Simulation summary

Formula	System	Functional	Remark	Result
a-SiO2 (4.1 OH/nm²)	bis(ethylcyclopentadienyl)ruthenium adsorbed on a full inhibitor layer of butanoic acid (bound by nPrCOOH + OH* → C4H7O2* + H2O; 3.4 per nm²), less one molecule per cell,, 1.45 nm² supercell	ωB97M-V//r²SCAN+rVV10	not checked against measurements; one patch of a glass that a learned potential made; the slab has a lower form	molecular adsorption energy (negative if bound) -0.91 eV
an isolated pair of neutral Ar and Mo atoms	lowest electronic state found, relative to the separate atoms	scalar-relativistic PBE0	not checked against measurements	interaction energy (0.6 Å apart) 799.1 eV; interaction energy (0.7 Å apart) 491.7 eV; interaction energy (0.8 Å apart) 309.2 eV; interaction energy (0.9 Å apart) 193.2 eV; interaction energy (1 Å apart) 123.7 eV; interaction energy (1.1 Å apart) 82.29 eV
clean TiN(100) surface	reaction [Cl]* + Ru(EtCp)2 → EtCp* + [Cl]Ru(EtCp) (Ru(EtCp)2 = bis(ethylcyclopentadienyl)ruthenium) at a full inhibitor layer of dichlorodimethylsilane (bound by SiMe2Cl2 → SiC2H6Cl* + Cl*; 1.7 per nm²), 1.78 nm² supercell	r²SCAN+rVV10	not checked against measurements	reaction energy (from the separated reactants to the separated products) 3.15 eV
monoclinic HfO2(-111) ALD starting surface with 2.3 terminal hydroxyls and 2.3 bridging hydroxyls (OH) per nm²	reaction O-H* + HfI4 → O-HfI3* + HI (first ligand exchange), 1.31 nm² surface cell	r²SCAN+rVV10	not checked against measurements	reaction energy (from the separated reactants to the separated products) -1.57 eV; reaction energy (from the separated reactants to the separated products, at the best site found) -2.18 eV; reaction energy (from the separated reactants to the adsorbed products, before desorption) -2.29 eV; desorption energy of the gaseous product 0.72 eV